CrRuB8 (P21/c) was studied in DFT-r2SCAN, where its magnetic moment equals 0.0 μB per atom.
Within DFT-r2SCAN, UCrC2 (Pnma) is found to have a magnetic moment of 0.0 μB per atom.
YHfAu6 (P4mm) was studied in DFT-r2SCAN, where its magnetic moment equals 0.0 μB per atom.
Within DFT-HSE06, Tl2Ta4O11 (R-3c) is found to have a magnetic moment of 0.0 μB per atom.
Co2ZnGa4Ge (P-1) was studied in rev-vdW-DF2, where its magnetic moment equals 0.0 μB per atom.
TaGaB (Cmcm) was studied in DFT-r2SCAN, where its magnetic moment equals 0.0 μB per atom.
FeO(NO3) (Pna21) was studied in r2SCAN+U+rVV10, where its magnetic moment equals 0.0 μB per atom.
Within DFT-HSE06, DyAgS2 (R-3m) (remark: 4f moments left out) is found to have a magnetic moment of 0.0 μB per atom.
CeIr3B (Cm) was studied in DFT-r2SCAN (remark: the magnetic order is undecided), where its magnetic moment equals 0.1 μB per atom.
Within DFT-r2SCAN, SnSi9 (I-4) is found to have a magnetic moment of 0.0 μB per atom.
Ge18AsN23 (Pm) was studied in DFT-HSE06, where its magnetic moment equals 0.0 μB per atom.
Ti3Cd2C2 (R-3m) was studied in SCAN, where its magnetic moment equals 0.0 μB per atom.
Within DFT-r2SCAN, YPaAs2 (P63/mmc) is found to have a magnetic moment of 0.0 μB per atom.
CdSc8In22TcS48 (R3) was studied in DFT-r2SCAN (remark: the magnetic order is undecided), where its magnetic moment equals 0.0 μB per atom.
LaOs2Si (Cmcm) was studied in r2SCAN+rVV10, where its magnetic moment equals 0.0 μB per atom.
Within r2SCAN+rVV10, Ca3GeSe3S (Pmn21) is found to have a magnetic moment of 0.0 μB per atom.
Sr4Ru7Sb8 (Pmma) was studied in DFT-r2SCAN, where its magnetic moment equals 0.0 μB per atom.
Ta9Au2 (P4/nmm) was studied in DFT-r2SCAN, where its magnetic moment equals 0.0 μB per atom.
Within r2SCAN+rVV10, hexagonal La2O2S (P-3m1) is found to have a magnetic moment of 0.0 μB per atom.
Within r2SCAN+rVV10, CaZrSb (I4/mmm) is found to have a magnetic moment of 0.0 μB per atom.
Within DFT-r2SCAN, W5Ge3 (I-4m2) is found to have a magnetic moment of 0.0 μB per atom.
Within DFT-r2SCAN, Sr5Bi2SnO12 (P21/c) is found to have a magnetic moment of 0.0 μB per atom.
Within DFT-r2SCAN, ZnAl3GeN5 (P1) is found to have a magnetic moment of 0.0 μB per atom.
BaLa2Ga5 (R-3m) was studied in r2SCAN+rVV10, where its magnetic moment equals 0.0 μB per atom.
Dy2O2S (P-3m1) was studied in DFT-r2SCAN (remark: 4f moments left out), where its magnetic moment equals 0.0 μB per atom.
Within DFT-r2SCAN, Co3Ru (P-6m2) is found to have a magnetic moment of 0.0 μB per atom.
BiAs (Pnma) was studied in r2SCAN+rVV10, where its magnetic moment equals 0.0 μB per atom.
Within r2SCAN+rVV10, CsLu2CuTeSe3 (Cmc21) is found to have a magnetic moment of 0.0 μB per atom.
Y4ScSi3 (I4/mcm) was studied in DFT-r2SCAN (remark: the magnetic order is undecided), where its magnetic moment equals 0.2 μB per atom.
Li2ScHfN3 (R3m) was studied in r2SCANh, where its magnetic moment equals 0.0 μB per atom.
Within DFT-r2SCAN, Nb4Al4Si2C9 (P-3m1) is found to have a magnetic moment of 0.0 μB per atom.
Rh4Zr3Te4 (P-43m) was studied in r2SCAN+rVV10, where its magnetic moment equals 0.0 μB per atom.